Simulation summary

Cs4Br2IClF4 (space group Amm2) was studied in r2SCAN, where its mean electron mass equals 1.88 m_e.